{"formula": "cubic Ca3MgC", "sg": "Pm-3m, No. 221", "xc": "PET-MAD-S 1.6 (machine-learned potential)", "isotropic shear modulus μ (Hill approximation) [GPa]": 20.93, "Hill Young's modulus EH [GPa]": 51.65, "elastic stiffness constant C11 [GPa]": 67.18, "elastic stiffness constant C12 [GPa]": 14.92, "elastic stiffness constant C44 [GPa]": 18.03, "highest Γ-point phonon frequency of the simulation cell [cm^-1]": 320.4}
{"formula": "tetragonal Co6AlGa", "sg": "P4/nmm, No. 129", "case": "(2,2) superlattice", "xc": "MACE-MPA-0 (machine-learned potential)", "isotropic shear modulus μ (Hill approximation) [GPa]": 64.85, "Hill Young's modulus EH [GPa]": 172.9, "Poisson's ratio (Hill)": 0.333, "longitudinal sound velocity vl (polycrystalline) [km/s]": 5.648, "speed of sound (shear waves, polycrystal) [km/s]": 2.827, "Debye characteristic temperature from elastic data [K]": 418.0}
{"formula": "tetragonal Hg2SeS", "sg": "P-4m2, No. 115", "case": "(3,3) superlattice", "xc": "CHGNet 0.3.0 (machine-learned potential)", "isotropic shear modulus μ (Hill approximation) [GPa]": 6.15, "Hill Young's modulus EH [GPa]": 17.66, "Poisson's ratio (Hill)": 0.437, "longitudinal sound velocity vl (polycrystalline) [km/s]": 2.728, "speed of sound (shear waves, polycrystal) [km/s]": 0.913, "Debye characteristic temperature from elastic data [K]": 100.8}
{"formula": "Rh10SnPb", "sg": "Cmmm", "case": "1 + 1 superlattice", "xc": "PET-OMat-S (machine-learned potential)", "isotropic shear modulus μ (Hill approximation) [GPa]": 83.70, "Hill Young's modulus EH [GPa]": 220.5, "Poisson's ratio (Hill)": 0.317, "longitudinal sound velocity vl (polycrystalline) [km/s]": 5.050, "speed of sound (shear waves, polycrystal) [km/s]": 2.612, "Debye characteristic temperature from elastic data [K]": 350.8}
{"formula": "CsKRbAu3As2", "sg": "R-3m", "case": "2 + 2 superlattice", "xc": "PET-OMAD-S+D3(BJ) (machine-learned potential)", "isotropic shear modulus μ (Hill approximation) [GPa]": 12.79, "Hill Young's modulus EH [GPa]": 33.81, "elastic stiffness constant C11 [GPa]": 48.44, "elastic stiffness constant C12 [GPa]": 18.65, "elastic stiffness constant C13 [GPa]": 22.97, "elastic stiffness constant C33 [GPa]": 60.65}
{"formula": "orthorhombic Mo2SiP", "sg": "Pmc21, No. 26", "case": "(1,1) superlattice", "xc": "PET-OMAD-S (machine-learned potential)", "isotropic shear modulus μ (Hill approximation) [GPa]": 103.4, "Hill Young's modulus EH [GPa]": 265.0, "highest Γ-point phonon frequency of the simulation cell [cm^-1]": 421.9, "Poisson's ratio (Hill)": 0.281, "longitudinal sound velocity vl (polycrystalline) [km/s]": 6.847, "speed of sound (shear waves, polycrystal) [km/s]": 3.776}
{"formula": "orthorhombic LaWFe", "sg": "Imma, No. 74", "xc": "SevenNet-0 (machine-learned potential)", "isotropic shear modulus μ (Hill approximation) [GPa]": 15.33, "Hill Young's modulus EH [GPa]": 43.82, "highest Γ-point phonon frequency of the simulation cell [cm^-1]": 174.9, "Poisson's ratio (Hill)": 0.429, "longitudinal sound velocity vl (polycrystalline) [km/s]": 3.393, "speed of sound (shear waves, polycrystal) [km/s]": 1.194}
{"formula": "hexagonal Zr6GeBi2", "sg": "P-6, No. 174", "xc": "PET-MAD-S 1.6 (machine-learned potential)", "isotropic shear modulus μ (Hill approximation) [GPa]": 41.22, "Hill Young's modulus EH [GPa]": 109.3, "elastic stiffness constant C11 [GPa]": 154.4, "elastic stiffness constant C12 [GPa]": 77.69, "elastic stiffness constant C13 [GPa]": 86.59, "elastic stiffness constant C33 [GPa]": 131.3}
{"formula": "Pd3Pt3Cu4", "sg": "P2/c", "case": "2 + 2 superlattice", "xc": "EAM (force field)", "isotropic shear modulus μ (Hill approximation) [GPa]": 50.07, "Hill Young's modulus EH [GPa]": 136.9, "Poisson's ratio (Hill)": 0.368, "longitudinal sound velocity vl (polycrystalline) [km/s]": 4.133, "speed of sound (shear waves, polycrystal) [km/s]": 1.891, "Debye characteristic temperature from elastic data [K]": 264.9}
{"formula": "Hf2Ta2WRu", "sg": "P4/mmm", "case": "1 + 1 superlattice", "xc": "MACE-MPA-0 (machine-learned potential)", "isotropic shear modulus μ (Hill approximation) [GPa]": 61.34, "Hill Young's modulus EH [GPa]": 166.8, "elastic stiffness constant C11 [GPa]": 327.1, "elastic stiffness constant C12 [GPa]": 138.1, "elastic stiffness constant C13 [GPa]": 140.4, "elastic stiffness constant C33 [GPa]": 292.2}
{"formula": "hexagonal FeWP2", "sg": "P63/mmc, No. 194", "xc": "PET-OMat-S (machine-learned potential)", "isotropic shear modulus μ (Hill approximation) [GPa]": 91.00, "Hill Young's modulus EH [GPa]": 233.9, "elastic stiffness constant C11 [GPa]": 278.2, "elastic stiffness constant C12 [GPa]": 177.9, "elastic stiffness constant C13 [GPa]": 121.1, "elastic stiffness constant C33 [GPa]": 253.1}
{"formula": "orthorhombic BaSrMgZnN", "sg": "Pmmm, No. 47", "case": "(1,1) superlattice", "xc": "PET-MAD-S 1.6 (machine-learned potential)", "isotropic shear modulus μ (Hill approximation) [GPa]": 27.10, "Hill Young's modulus EH [GPa]": 66.62, "highest Γ-point phonon frequency of the simulation cell [cm^-1]": 589.2, "Poisson's ratio (Hill)": 0.229, "longitudinal sound velocity vl (polycrystalline) [km/s]": 4.276, "speed of sound (shear waves, polycrystal) [km/s]": 2.534}